Compound & Space group & Method & σ_abs at the first Be K-edge XAS peak (BSE) [Mb] \\
\hline
Be2Sn2SbP3 & C2 & the Bethe-Salpeter equation for an X-ray absorption spectrum (on r²SCAN's bands) & 4.70 \\
tetragonal CuBe2GaTe4 & I-42m, #121 & the Bethe-Salpeter equation for an X-ray absorption spectrum (on r²SCAN's bands) & 9.00 \\